Calculated properties

| crystal | system | functional | remark | charge state stable throughout the band gap of amorphous InGa3Zn2O8 [e] |
|---|---|---|---|---|
| interstitial Zn near the interface of amorphous Al2O3 on amorphous InGa3Zn2O8 | 5.8 Å into the amorphous InGa3Zn2O8 from interface 1, bonded to 3 O at charge +2 | HSE | one site in one model; shallow levels aren't counted | 2 |
| Ga-site Ge near the a-HfO2/a-InGa3Zn2O8 interface | site in the amorphous InGa3Zn2O8 film, 0.6 Å off interface 2, CN = 4 (O) | HISS | one site in one model; shallow levels aren't counted; includes a wider rearrangement of the stack | 1 |